Computed values

1. stannite Cu2ZnSnS4, n-type carriers: HSE06 with spin–orbit coupling maximum power factor per unit relaxation time (PF/τ) at 300 K 3.4 ×10¹⁰ W/(m K² s), maximum power factor per unit relaxation time (PF/τ) at 600 K 11 ×10¹⁰ W/(m K² s), maximum power factor per unit relaxation time (PF/τ) at 900 K 21 ×10¹⁰ W/(m K² s)
2. SrMg14VO16 (Pmmm): r2SCAN+U square root of the per-axis mean-square displacement (MSD) of Sr at 298 K 0.067 Å, square root of the per-axis mean-square displacement (MSD) of Mg at 298 K 0.070 Å, square root of the per-axis mean-square displacement (MSD) of V at 298 K 0.056 Å, square root of the per-axis mean-square displacement (MSD) of O at 298 K 0.076 Å
3. CaAgSeF (#129), n-type carriers: HSE06 with spin–orbit coupling maximum power factor per unit relaxation time (PF/τ) at 300 K 2.2 ×10¹⁰ W/(m K² s), maximum power factor per unit relaxation time (PF/τ) at 600 K 5.9 ×10¹⁰ W/(m K² s), maximum power factor per unit relaxation time (PF/τ) at 900 K 10 ×10¹⁰ W/(m K² s)
4. Li2MnSiO4 (#7): r2SCAN+U mean on-site force constant Φ_ii of Li 74 N/m, mean on-site force constant Φ_ii of Mn 185 N/m, mean on-site force constant Φ_ii of Si 719 N/m, mean on-site force constant Φ_ii of O 277 N/m
5. Ba2TaMoN5 (#36), at 600 K: r²SCAN lattice thermal conductivity (κ_l) along [100] 3.0 W/m·K, lattice thermal conductivity κ_l in the b direction 0.95 W/m·K, lattice thermal conductivity along the c axis 1.1 W/m·K
6. SrNbVO6 (#143): r²SCAN piezoelectric stress coefficient e_33 maximized over crystal orientation 0.57 C/m², maximum longitudinal piezoelectric coefficient d_33* 8.0 pC/N, highest shear-mode piezoelectric charge coefficient 15.2 pC/N, magnitude of d_h 2.9 pC/N, longitudinal g_max 41.1 mV m/N, largest squared electromechanical coupling coefficient for thickness vibration 1.3 %
7. NaVSi2O6 (C2/c): r2SCAN+U nearest-neighbour bond length d(Si–O) 1.60 Å, nearest-neighbour bond length d(V–O) 1.95 Å, nearest-neighbour bond length d(Na–O) 2.36 Å
8. SrAl2S4 (#70): r²SCAN vibrational contribution to the free energy at 50 K 46 meV/atom, vibrational contribution to the free energy at 100 K 44 meV/atom, vibrational contribution to the free energy at 200 K 30 meV/atom, vibrational contribution to the free energy at 298 K 7 meV/atom, vibrational contribution to the free energy at 600 K -104 meV/atom, vibrational contribution to the free energy at 1000 K -309 meV/atom
9. ordered Ba0.25Sr0.75BiO3 (#1), n-type carriers: HSE06 with spin–orbit coupling maximum power factor per unit relaxation time (PF/τ) at 300 K 5.6 ×10¹⁰ W/(m K² s), maximum power factor per unit relaxation time (PF/τ) at 600 K 20 ×10¹⁰ W/(m K² s), maximum power factor per unit relaxation time (PF/τ) at 900 K 38 ×10¹⁰ W/(m K² s)
10. Zr2TlC MAX phase: r²SCAN calculated E_g 0.0 eV
11. BaCuScSeS2 (#63): r²SCAN upper limit of the phonon spectrum 312 cm⁻¹, frequency of the uppermost LO branch as q → 0 312 cm⁻¹, average phonon frequency 165 cm⁻¹, Debye temperature Θ_D based on the mean phonon frequency ⟨ω⟩ 317 K, largest phonon band gap 0 cm⁻¹, zero-point energy 30.8 meV/atom
12. pyrochlore Y2Ti2O7: r²SCAN upper limit of the phonon spectrum 813 cm⁻¹, average phonon frequency 345 cm⁻¹, Debye temperature Θ_D based on the mean phonon frequency ⟨ω⟩ 661 K, largest phonon band gap 94 cm⁻¹, zero-point energy 64.1 meV/atom, constant-volume specific heat (Cv, 298 K) 0.552 kJ/(kg K)
13. BaMgSi (Pnma): r²SCAN vibrational contribution to the free energy at 50 K 29 meV/atom, vibrational contribution to the free energy at 100 K 24 meV/atom, vibrational contribution to the free energy at 200 K 4 meV/atom, vibrational contribution to the free energy at 298 K -28 meV/atom, vibrational contribution to the free energy at 600 K -168 meV/atom, vibrational contribution to the free energy at 1000 K -414 meV/atom
14. YAu2 (#139): r²SCAN upper limit of the phonon spectrum 192 cm⁻¹, average phonon frequency 99 cm⁻¹, Debye temperature Θ_D based on the mean phonon frequency ⟨ω⟩ 191 K, largest phonon band gap 21 cm⁻¹, zero-point energy 18.5 meV/atom, constant-volume specific heat (Cv, 298 K) 0.151 kJ/(kg K)
15. AgHgSBr (#51), p-type transport: r2SCAN with spin–orbit coupling Seebeck coefficient S at T = 600 K and doping concentration 1e+18 cm⁻³ 766 μV/K, Seebeck coefficient S at T = 600 K and doping concentration 1e+19 cm⁻³ 568 μV/K, Seebeck coefficient S at T = 600 K and doping concentration 1e+20 cm⁻³ 370 μV/K, Seebeck coefficient S at T = 600 K and doping concentration 1e+21 cm⁻³ 174 μV/K
16. kesterite Cu2ZnGeS4 (I-4): r²SCAN average Cu vibrational frequency ω_av 119 cm⁻¹, average Zn vibrational frequency ω_av 148 cm⁻¹, average Ge vibrational frequency ω_av 203 cm⁻¹, average S vibrational frequency ω_av 278 cm⁻¹
17. Zn(BF4)2 (#15): r2SCAN+rVV10 mean on-site force constant Φ_ii of Zn 175 N/m, mean on-site force constant Φ_ii of B 590 N/m, mean on-site force constant Φ_ii of F 235 N/m
18. MgBeO2 (#33): r²SCAN calculated minimum direct band gap 5.57 eV
19. Cu2ZnGeSe2S2 (#42), n-type carriers: r2SCAN with spin–orbit coupling (remark: The undoped crystal's own electrons and holes change the coefficient by 10 μV/K or more up to 10¹⁸ per cm³ at 600 K and up to 10¹⁹ at 900 K, and the second set's often at heavier doping and lower temperature too. Those values hang on the gap, and on giving electrons and holes the same relaxation time. r2SCAN usually makes a gap too narrow. HSE06 gives these bands a gap of 1.13 eV) Seebeck coefficient S at T = 300 K and doping concentration 1e+18 cm⁻³ -236 μV/K, Seebeck coefficient S at T = 300 K and doping concentration 1e+19 cm⁻³ -115 μV/K, Seebeck coefficient S at T = 300 K and doping concentration 1e+20 cm⁻³ -61 μV/K
20. Ba8As5F (I-4), holes: HSE06 with spin–orbit coupling maximum power factor per unit relaxation time (PF/τ) at 300 K 5.8 ×10¹⁰ W/(m K² s), maximum power factor per unit relaxation time (PF/τ) at 600 K 13 ×10¹⁰ W/(m K² s), maximum power factor per unit relaxation time (PF/τ) at 900 K 16 ×10¹⁰ W/(m K² s)
21. MgZnSnSe4 (#82): HSE06 optical permittivity ε_opt 5.99, real part of the refractive index 2.45, linear birefringence 0.080, reflectance R (hν < E_g) 0.176, electronic contribution to the polarizability 27.5 Å³ per formula unit
22. RbCa2Ta3O10 (#123), n-type carriers: r2SCAN with spin–orbit coupling Seebeck coefficient S at T = 300 K and doping concentration 1e+18 cm⁻³ -434 μV/K, Seebeck coefficient S at T = 300 K and doping concentration 1e+19 cm⁻³ -236 μV/K, Seebeck coefficient S at T = 300 K and doping concentration 1e+20 cm⁻³ -59 μV/K
23. Y3ZrRh4 (#123): r²SCAN a-axis resistivity at 300 K 17 μΩ-cm, resistivity parallel to c at 300 K 13 μΩ-cm
24. SrScIrO6 (P312), at 300 K: r²SCAN cubic-to-harmonic force ratio in percent at classical thermal displacements 17, percentage contribution of four-phonon processes to the scattering of heat-carrying phonons 6, percentage of κ_lat carried by phonon coherences 6
25. EuCuSb (P63/mmc): r²SCAN volume per atom 25 Å³ per atom
26. SrCd2Sb2 (#164): r2SCAN with spin–orbit coupling (remark: The undoped crystal's own electrons and holes change the coefficient by 10 μV/K or more up to 10¹⁸ per cm³ at 300 K, up to 10¹⁹ at 600 K and up to 10¹⁹ at 900 K, and the second set's often at heavier doping and lower temperature too. Those values, of which some even have their sign reversed, hang on the gap, and on giving electrons and holes the same relaxation time. r2SCAN usually makes a gap too narrow. HSE06 gives these bands a gap of 0.40 eV) undoped Seebeck coefficient α at 300 K (scattering rate ∝ DOS) 43 μV/K, undoped Seebeck coefficient α at 600 K (scattering rate ∝ DOS) -88 μV/K, undoped Seebeck coefficient α at 900 K (scattering rate ∝ DOS) -111 μV/K
27. NaAuTe (P63/mmc), electrons: r2SCAN with spin–orbit coupling (remark: The undoped crystal's own electrons and holes change the coefficient by 10 μV/K or more up to 10¹⁹ per cm³ at 300 K, up to 10²⁰ at 600 K and up to 10²⁰ at 900 K, and the second set's often at heavier doping and lower temperature too. Those values hang on the overlap, and on giving electrons and holes the same relaxation time. r2SCAN can close a real gap) Seebeck coefficient S at T = 300 K and doping concentration 1e+18 cm⁻³ -17 μV/K, Seebeck coefficient S at T = 300 K and doping concentration 1e+19 cm⁻³ -29 μV/K, Seebeck coefficient S at T = 300 K and doping concentration 1e+20 cm⁻³ -35 μV/K
28. V2O3 (#2), at 600 K: r2SCAN+U phonon thermal conductivity 6.9 W/m·K, isotopically pure lattice thermal conductivity 6.9 W/m·K, lattice thermal conductivity of a polycrystal with 100 nm grains 5.4 W/m·K, thermal diffusivity due to phonons 1.9 mm²/s, heat capacity at constant volume (C_v) 3.68 MJ/(m³ K), anharmonic linewidth/frequency (heat-capacity-weighted, %) 2.9
29. AgZn3GaS5 (#1): r²SCAN (remark: signs depend on the cell's orientation) SHG coefficient d33 0.58 pm/V, SHG coefficient d16 -0.55 pm/V, SHG coefficient d31 -0.50 pm/V, SHG coefficient d14 -0.02 pm/V
30. Se2S (#5), at 300 K: r2SCAN+rVV10 median group speed of heat-carrying modes in the direction of poorest heat conduction 1.0 km s⁻¹, median relaxation time of heat-carrying phonons along the lowest-κ direction 5.1 ps
31. ordered Mg0.5Hg0.25Cd0.25S (#121): r²SCAN static dielectric constant κ 9
32. beta-Li3PO4 (#31), at 300 K: r²SCAN cubic-to-harmonic force ratio in percent at classical thermal displacements 15, percentage contribution of four-phonon processes to the scattering of heat-carrying phonons 6, percentage of κ_lat carried by phonon coherences 2